First-principles data

* La2YCu3O6 (space group C2/m, monoclinic): SevenNet-0 (machine-learned potential) shear modulus (Hill average) 24.93 GPa, Young's modulus (Hill average) 69.16 GPa, Poisson's ratio (Hill average) 0.387, longitudinal speed of sound in a polycrystal 5.108 km/s, transverse speed of sound in a polycrystal 2.193 km/s, elastic Debye temperature 284.5 K
* Cd4Hg2Se3Te3 (space group Pm), neutral Hg vacancy (site 2 of 2), 24-atom cell, from the pure elements: PBEsol formation energy 1.7 eV
* Sr8AuAs5 (space group I-4, tetragonal), neutral Au on the As site (AuAs) (site 1 of 2), 28-site supercell: DSH (remark: doubtful: the moment doesn't fit the electron count, so bands are partly filled on this k-mesh) calculated widest gap near the Fermi level 1.195 eV, calculated gap between filled and empty levels 0.000 eV, net spin moment of the cell 0.750 μB, largest spin moment on one atom 0.054 μB
* Ba2RhPdGa (space group P4/nmm, tetragonal), Rb dopant on a Ba site (RbBa) (10-fold site), 12.5% Rb doping: optB88-vdW density of states within about 0.4 eV of the Fermi level 0.473 states/eV per atom
* BaAgCrTe3(001) surface (space group P2_1/m, monoclinic), 9.5 Å slab: vdW-DF2 largest spin moment on one atom 3.086 μB
* Ca4S3OCl4 (space group C2, monoclinic): SevenNet-0 (machine-learned potential) (remark: doubtful: it includes the strain energy of another functional's geometry) formation energy -2.0 eV/atom
* Ga6PAs3Sb2 (space group C222), neutral As-on-Ga antisite (next to 2 As and 2 Sb), 24-atom cell, from the pure elements: HSE06 (remark: doubtful: it includes the strain energy of another functional's geometry) formation energy 2.0 eV
* Zn4SiGe3O12 (space group R3, rhombohedral): PBEsol static dielectric constant 19
* CaIr4Si2 (space group P4_2/mnm, tetragonal): r2SCAN density of states within about 0.4 eV of the Fermi level 0.579 states/eV per atom
* Y2Pt2In3 (space group C2/m, monoclinic): HISS calculated band gap 0.0 eV
* Ni6CuAl5 (space group C2/m, monoclinic): r²SCAN+rVV10 density of states within about 0.4 eV of the Fermi level 0.510 states/eV per atom
* InP(001) surface (space group P4_2/mnm, tetragonal), 18.7 Å slab: r2SCAN electron affinity 4.2 eV; vs experimental value: InP (F-43m): electron affinity = 4.4 eV (300 K)
* PdCu4 (space group C2/m), (010) surface, 7.3 Å film: r2SCAN surface energy 1.7 J/m2
* MnSnSb2O8 (space group Cmmm, orthorhombic), neutral Sn on the Sb site (SnSb), 24-site supercell: PBEsol (remark: not the ground state) density of states within about 0.4 eV of the Fermi level 0.181 states/eV per atom, spin polarisation near the Fermi level 71.02 %, net spin moment of the cell 8.738 μB, largest spin moment on one atom 3.824 μB
* VOF3 (space group Cmc2_1, orthorhombic): HSE06+D3 lattice constant a 8.277 Å, lattice constant b 5.959 Å, lattice constant c 5.587 Å, density 2.987 g/cm³, mean distance to the nearest neighbour 1.670 Å, mean spacing of the layers 4.138 Å; vs experimental value: VOF3 (phase not stated): density = 2.459 g/cm³ (293 K, pycnometry)
* La3AgAl3Ge2(10-10) surface (space group P-62m, hexagonal), 18.9 Å slab: HSE06 work function 2.4 eV
* Ba3ZrFe2O9 (space group P-3m1, trigonal), K dopant on a Ba site (KBa) (site 2 of 2), substituted fraction x = 1/9: r2SCAN (remark: doubtful: the cells may differ in a second way, such as a distortion that only some of them made, so their differences needn't come from the stated change) substitution energy 3.9 eV
* Ba2Sc2Cu2TeSe5 (space group Amm2, orthorhombic): PBEsol mean electron effective mass 0.71 m_e
* YIrZn (space group Cmcm), neutral Zn-on-Ir antisite, 36-atom cell: vdW-DF-cx density of states within about 0.4 eV of the Fermi level 0.487 states/eV per atom
* Pd5Zn (space group P-62m): r²SCAN+D3(BJ) formation energy -0.2 eV/atom
* V-phase Sc2AlSi2(100) surface, 13.1 Å slab: PBEsol work function 3.6 eV
* Rb2TeCl2Br4(101) surface (space group I4/m, tetragonal), 12.2 Å slab: HSEsol+SOC (remark: doubtful: it includes the strain energy of another functional's geometry) surface energy 0.0 J/m2
* VPd2 (space group Immm, orthorhombic): HISS density of states within about 0.2 eV of the Fermi level 0.605 states/eV per atom, mean Fermi velocity 5.539 10⁵ m/s
* BaPdGa (space group P6_3/mmc, hexagonal): LDA density of states within about 0.4 eV of the Fermi level 0.743 states/eV per atom